Simulation summary

vdW-DF2 run on Mg2Zn5O7 (C2/m), indium at the zinc position (site 1 of 3), 1 in 15 (remark: doubtful: it includes the strain energy of another functional's geometry) finished: substitution energy = 1.93 eV
SevenNet-0 (machine-learned potential) run on In6GaN7 (Imm2), neutral interstitial gallium, 28-atom cell, from the pure elements finished: formation energy = 2.73 eV
rSCAN run on Mg4ZrTi3O12 (P-1) (remark: doubtful: it includes the strain energy of another functional's geometry) finished: energy of mixing from MgTiO3 and MgZrO3 in the Pnma structure = 9.859 meV/atom
MS-PBEl run on (110)-oriented KNa4I5 surface (I4/mmm), 9.8 Å film finished: theoretical smallest direct gap = 4.518 eV